Task: estimate the r²SCAN result for rock-salt indium mononitride (uniaxially strained by +1.5% along [001]).
Answer: energy relative to the unstrained cell 1.657 meV/atom and uniaxial stress, positive in tension 2.916 GPa

Task: estimate the PET-MAD-S 1.6 (machine-learned potential) result for AuCuGe$_2$ [P$\bar{3}$m1, No. 164] (+2% biaxial strain parallel to (10$\bar{1}$0), zero out-of-plane strain).
Answer: energy relative to the unstrained cell 9.947 meV/atom and mean in-plane stress, positive in tension 4.308 GPa

Q: What does PET-OMat-S (machine-learned potential) give for delafossite silver nickel oxide [R$\bar{3}$m, No. 166] (uniaxially strained by -0.8% along [11$\bar{2}$0])?
A: The energy relative to the unstrained cell is 0.199 meV/atom and the uniaxial stress, positive in tension is -0.602 GPa.

Task: estimate the GGA-PBEsol result for Si$_2$GeO$_6$ [C222, No. 21] (uniaxially strained by -2% along [100]).
Answer: energy relative to the unstrained cell 2.215 meV/atom and uniaxial stress, positive in tension -2.294 GPa

Task: estimate the GGA-PBEsol result for GeSi$_3$ [Fmm2, No. 42] (uniaxially strained by -1% along [001]).
Answer: energy relative to the unstrained cell 0.572 meV/atom and uniaxial stress, positive in tension -0.824 GPa

Task: estimate the PET-OMat-S (machine-learned potential) result for V$_6$AlSb [Pm$\bar{3}$, No. 200] (biaxially strained by -1.5% in the (111) plane).
Answer: energy relative to the unstrained cell 2.375 meV/atom and mean in-plane stress, positive in tension -2.015 GPa

Task: estimate the GGA-PBE result for FeCoSi4 [R-3m] (-2.4% biaxial strain in the (0001) plane) (remark: doubtful).
Answer: energy relative to the unstrained cell 10.92 meV/atom

Task: estimate the SevenNet-0 (machine-learned potential) result for Mg3FeSi2O8 [Pmc21] (+0.75% uniaxial strain along [010]).
Answer: energy relative to the unstrained cell 0.407 meV/atom and uniaxial stress, positive in tension 1.604 GPa

Task: estimate the PET-OMAD-S (machine-learned potential) result for In$_5$GaSb$_6$ [Pm, No. 6] (uniaxially strained by +2.4% along [010]).
Answer: energy relative to the unstrained cell 3.220 meV/atom and uniaxial stress, positive in tension 1.291 GPa

Task: estimate the MACE-MPA-0 (machine-learned potential) result for Cs$_2$KInI$_6$ [Fm$\bar{3}$m, No. 225] (biaxially strained by +2.4% in the (001) plane).
Answer: energy relative to the unstrained cell 3.869 meV/atom and mean in-plane stress, positive in tension 0.476 GPa

Q: What does PBEsol+D3(BJ)-ATM give for hexagonal mercury monoxide (uniaxially strained by +0.75% along [1$\bar{1}$00])?
A: The energy relative to the unstrained cell is 0.112 meV/atom and the uniaxial stress, positive in tension is 0.299 GPa.

Task: estimate the GGA-PBEsol result for TlLuS$_2$ [R$\bar{3}$m, No. 166] (uniaxially strained by -1% along [0001]).
Answer: energy relative to the unstrained cell 0.675 meV/atom and uniaxial stress, positive in tension -0.803 GPa

Q: What does rigid-ion Morse (force field) give for zirconium orthogermanate [I4$_1$/a, No. 88] (biaxially strained by -1.2% in the (110) plane)?
A: The energy relative to the unstrained cell is 3.798 meV/atom and the mean in-plane stress, positive in tension is -4.842 GPa.

Task: estimate the GGA-PBE result for LaYNb2O8 [C2] (-0.5% uniaxial strain along [010]).
Answer: energy relative to the unstrained cell 0.128 meV/atom and uniaxial stress, positive in tension -0.681 GPa

Task: estimate the rigid-ion Morse (force field) result for Mg$_2$TiGeO$_6$ [R3, No. 146] (+1% [0001] uniaxial strain, lateral dimensions fixed).
Answer: energy relative to the unstrained cell 0.890 meV/atom and uniaxial stress, positive in tension 2.763 GPa

Task: estimate the GGA-PBEsol result for a two-dimensional (2D) nanosheet of Sn$_2$Ge$_2$P$_2$IBr (biaxial in-plane strain ε = -0.75%).
Answer: energy relative to the unstrained cell 0.758 meV/atom and mean in-plane stress, positive in tension -0.621 N/m

Task: estimate the MACE-MPA-0 (machine-learned potential) result for MnSnN2 [C2/m] (+2.4% biaxial strain in the (010) plane).
Answer: energy relative to the unstrained cell 7.410 meV/atom and mean in-plane stress, positive in tension 4.146 GPa

Task: estimate the rigid-ion Morse (force field) result for cubic perovskite barium metatitanate (uniaxially strained by -1.5% along [111]).
Answer: energy relative to the unstrained cell 2.834 meV/atom and uniaxial stress, positive in tension -4.734 GPa

Q: What does r2SCAN+SOC give for a sheet of TiSTe (+1% uniaxial strain along a shortest lattice vector)?
A: The energy relative to the unstrained cell is 0.650 meV/atom and the uniaxial stress, positive in tension is 0.602 N/m.

Q: What does DFT-LDA give for Zn$_5$SSe$_3$Te [Imm2, No. 44] (biaxially strained by -1.5% in the (001) plane)?
A: The energy relative to the unstrained cell is 2.410 meV/atom and the mean in-plane stress, positive in tension is -1.160 GPa.

Task: estimate the MACE-MPA-0 (machine-learned potential) result for TiVO$_4$ [Cmmm, No. 65] (biaxially strained by -0.8% in the (100) plane).
Answer: energy relative to the unstrained cell 2.097 meV/atom and mean in-plane stress, positive in tension -4.035 GPa

Task: estimate the PBE+D3(BJ) result for GaAlO3 [R3m] (-2% uniaxial strain along [1-100]).
Answer: energy relative to the unstrained cell 2.334 meV/atom and uniaxial stress, positive in tension -3.701 GPa

Task: estimate the SevenNet-0 (machine-learned potential) result for trigonal K$_3$NaCr$_2$O$_8$ (uniaxially strained by +1% along [0001]).
Answer: energy relative to the unstrained cell 0.234 meV/atom and uniaxial stress, positive in tension 0.444 GPa

Task: estimate the PET-OMAD-S (machine-learned potential) result for lithium lanthanum double tungstate [I$\bar{4}$, No. 82] (biaxially strained by -2% in the (001) plane).
Answer: energy relative to the unstrained cell 4.181 meV/atom and mean in-plane stress, positive in tension -2.830 GPa

Task: estimate the PET-MAD-S 1.6 (machine-learned potential) result for MgAl$_3$B$_8$ [Pmmm, No. 47] (biaxially strained by +3.6% in the (001) plane).
Answer: energy relative to the unstrained cell 27.94 meV/atom and mean in-plane stress, positive in tension 13.84 GPa

Task: estimate the optB88-vdW result for CdI2-type hafnium(IV) sulfide (biaxially strained by -1.5% in the (0001) plane).
Answer: energy relative to the unstrained cell 5.520 meV/atom and mean in-plane stress, positive in tension -2.714 GPa

Q: What does MACE-MPA-0 (machine-learned potential) give for SrCaCu$_2$O$_4$ [P4/mmm, No. 123] (+1% biaxial strain parallel to (001), zero out-of-plane strain)?
A: The energy relative to the unstrained cell is 2.905 meV/atom and the mean in-plane stress, positive in tension is 3.543 GPa.

Task: estimate the Stillinger-Weber (force field) result for CdHgS$_2$ [P3m1, No. 156] (uniaxially strained by -1% along [11$\bar{2}$0]).
Answer: energy relative to the unstrained cell 0.691 meV/atom and uniaxial stress, positive in tension -0.885 GPa

Q: What does EAM (force field) give for TiMo [Cmmm, No. 65] (biaxially strained by +0.5% in the (001) plane) (remark: doubtful: it relaxed to a cell whose proportions differ from the given one's by over 8%)?
A: The energy relative to the unstrained cell is 0.841 meV/atom and the mean in-plane stress, positive in tension is 1.625 GPa.

Q: What does GGA-PBE give for Zn$_2$HfSnO$_6$ [R3, No. 146] (biaxially strained by +0.8% in the (10$\bar{1}$0) plane)?
A: The energy relative to the unstrained cell is 0.989 meV/atom and the mean in-plane stress, positive in tension is 1.583 GPa.

Task: estimate the PET-OMat-S (machine-learned potential) result for yavapaiite-type BaMoP$_2$O$_8$ (biaxially strained by +2% in the (001) plane).
Answer: energy relative to the unstrained cell 4.700 meV/atom and mean in-plane stress, positive in tension 2.463 GPa

Task: estimate the SevenNet-0 (machine-learned potential) result for Co4NiAl5 [P4/m] (-2.4% biaxial strain in the (001) plane).
Answer: energy relative to the unstrained cell 7.380 meV/atom and mean in-plane stress, positive in tension -4.114 GPa